Computed values

crystal & system & theory & result \\
\hline
second intermediate in the aqueous cleavage of the Si-O bond of Si(OSiH3)F2-OSiH3 (a cluster model of SiO2) by H3PO4 with H3O⁺ & 3 further explicit waters, etchant at 1 mol/L, its parts already together, associative path; at this point: adduct & B3LYP-D4/C-PCM & Si(central)–O(leaving) bond length 1.631 Å \\
the fourth transition state in the aqueous cleavage of the Si-O bond of SiF3-OB(OH)2 (a cluster model of borosilicate glass) by water & 3 further explicit waters, in pure water, associative path; at this point: Si-O breaks & B3LYP-D4/C-PCM & Si(central)–O(leaving) bond length 2.162 Å; magnitude of the unstable-mode frequency 106 cm-1 \\
the first transition state in the aqueous cleavage of the Si-O bond of SiH2(OSiH3)-OSiH3 (a cluster model of hydrogen silsesquioxane) by water (helped by H3PO4) & 3 further explicit waters, etchant at 1 mol/L, associative path; at this point: Si-O forms and 3 H transfers & B3LYP-D4/C-PCM & Si(central)–O(leaving) bond length 1.847 Å; magnitude of the unstable-mode frequency 360 cm-1; r(Si–O, forming) 1.825 Å; angle between the incoming and leaving groups at the reaction center 176 degrees \\
the first transition state in the aqueous cleavage of the Si-O bond of Si(NH2)3-OSiH3 (a cluster model of silicon oxynitride) by HF2⁻ & 3 further explicit waters, etchant at 1 mol/L, associative path; at this point: Si-F forms & B3LYP-D4/C-PCM & Si(central)–O(leaving) bond length 1.652 Å; magnitude of the unstable-mode frequency 106 cm-1; r(Si–F, forming) 2.491 Å; angle between the incoming and leaving groups at the reaction center 171 degrees \\